Computed values

- monoclinic MgBe2Te3 (Cc): mBEEF calculated E_gap 2.69 eV
- cubic TiWMoAl (F-43m), neutral Al monovacancy, 32-atom cell: DFT (PBEsol) electronic DOS in a window of about ±0.4 eV centered on the Fermi energy 0.701 states/eV per atom
- rutile stannic oxide(101) surface (P4_2/mnm), 8.0 Å film: SevenNet-0+D3(BJ) (machine-learned potential) E_surf 1.63 J/m2
- lacunar spinel Mo4GaSe8: r2SCAN+rVV10 electronic DOS in a window of about ±0.4 eV centered on the Fermi energy 0.464 states/eV per atom, near-EF spin polarization -28.52 %, maximum local spin moment 0.206 Bohr magnetons
- tetragonal Nb4GaSb2(101) surface (I4/mcm), 6.7 Å film: HISS (remark: doubtful: it includes the strain energy of another functional's geometry) E_surf 1.97 J/m2
- HfFePtAl (F-43m), (110) surface, 4.4 Å film: mBEEF magnetic moment per atom 0.37 μB per atom
- trigonal In6AsP5 (P31m): GFN1-xTB (tight binding) B0 65 GPa
- tetragonal Zr2AuAg(100) surface (I4/mmm), 6.3 Å film: HISS (remark: doubtful: it includes the strain energy of another functional's geometry) E_surf 1.49 J/m2
- Cs3Na3As2 (R-3m), Si substituting for As, 1 in 8: PBEsol+SOC (remark: doubtful: the moment doesn't fit the electron count, so bands are partly filled on this k-mesh) net μ_spin per cell 1.237 Bohr magnetons, maximum local spin moment 0.211 Bohr magnetons, maximum absolute site-resolved orbital moment m_orb 0.015 Bohr magnetons
- rhombohedral AlSnS2(11-20) surface (R-3m), 8.6 Å film: r2SCAN meta-GGA electronic DOS in a window of about ±0.2 eV centered on the Fermi energy 0.222 states/eV per atom
- tetragonal Rb2PoCl6 (I4/m): r2SCAN meta-GGA a-axis lattice constant 7.277 Å, c lattice constant 10.68 Å
- Y2SnS (I41/amd): HSE06 hybrid DFT ΘD (elastic) 315.6 K
- tetragonal Sc2HfIr9 (P4/mmm), neutral Hf antisite on the Ir site (site 2 of 4), 24-atom cell: DFT (PBEsol) electronic DOS in a window of about ±0.4 eV centered on the Fermi energy 0.775 states/eV per atom
- triclinic RbMnO2 (P-1), neutral Rb monovacancy (7-fold site), 24-atom cell: PBEsol+U (remark: not the ground state) net μ_spin per cell 23 Bohr magnetons, maximum local spin moment 3.809 Bohr magnetons
- Ga2SiO5 (Cmcm), Ni substituting for Ga, 25% Ni: GW (G0W0 from r2SCAN) (remark: doubtful) calculated largest gap near EF 1.730 eV
- NbAu4, (0001) slab, about 12 Å thick ({111} on the underlying cubic axes), with Ag for the outermost Au: DFT (PBEsol) electronic DOS in a window of about ±0.2 eV centered on the Fermi energy 0.498 states/eV per atom
- hexagonal Sc3RuGa2Zn3 (P-62m): HSE06 hybrid DFT calculated E_gap 0.00 eV
- tetragonal Pd6CuIn (P4/mmm): DFT (PBEsol) electronic DOS in a window of about ±0.4 eV centered on the Fermi energy 0.873 states/eV per atom
- orthorhombic Pb3Ti2SnO9 (Pmm2): r2SCAN meta-GGA a-axis lattice constant 3.967 Å, b-axis length 11.83 Å, c lattice constant 4.192 Å
- orthorhombic Sc3NiC4(100) surface (Immm), 6.8 Å film: r2SCAN+rVV10 electronic DOS in a window of about ±0.2 eV centered on the Fermi energy 0.557 states/eV per atom
- B2 iron monosilicide(110) surface, 13.5 Å film: HSE06 hybrid DFT calculated E_gap 0.00 eV [experimental value: bulk FeSi (P213): band gap = 0.04 eV (approximate, correlated semiconductor, low-temperature gap)]
- monoclinic FeCo6NiPd (Cm): SCAN+rVV10 electronic DOS in a window of about ±0.4 eV centered on the Fermi energy 0.777 states/eV per atom, near-EF spin polarization -65.70 %, maximum local spin moment 2.991 Bohr magnetons
- monoclinic NbW4S10 (Cm): rev-vdW-DF2 electronic DOS in a window of about ±0.4 eV centered on the Fermi energy 0.244 states/eV per atom
- cubic Pd2NiZn (Fm-3m): PBEsol+DMFT maximum dynamically screened moment of a d shell in the paramagnetic state 0.840 Bohr magnetons, max. instantaneous d moment 1.026 Bohr magnetons
- CuGaSTe (Cc), (010) surface, 12.0 Å film: HSE06 hybrid DFT mean distance to the closest neighbouring atom 2.349 Å, film thickness (nucleus to nucleus) 10.53 Å, shortest interatomic contact 2.165 Å
- GaSe, neutral Ga-on-Se antisite in a sheet, 36-atom cell: HSE06 hybrid DFT (remark: doubtful) ionisation energy 5.02 eV
- PtPd2Te3Se3 (R3), sheet, 2 layers: r2SCAN+D3(BJ) cleaving energy 0.74 J/m2
- rhombohedral Sc4RuRh2Sn (R-3m), In incorporated on the Sn sublattice, 1 in 4: r2SCAN meta-GGA a-axis lattice constant 4.634 Å, c lattice constant 23.11 Å, ⟨d⟩ from the doped site to its 14 NNs 3.100 Å, relative change in volume per atom -0.111 %
- tetragonal ScNiC2(100) surface (P4/nmm), 6.7 Å film: MACE-MPA-0 (machine-learned potential) E_surf 1.74 J/m2
- tetragonal ScBiSe(110) surface (P4/nmm), 8.1 Å film: r2SCAN+SOC WF 3.75 eV
- tetragonal Ti2RuZn (P4/mmm), Al incorporated on the Zn sublattice, 1 in 8: HSE06 hybrid DFT electronic DOS in a window of about ±0.4 eV centered on the Fermi energy 0.318 states/eV per atom
- tetragonal Sr2Ca2SbBiO(100) surface (I4mm), 4.8 Å film: r2SCAN meta-GGA calculated E_gap 0.76 eV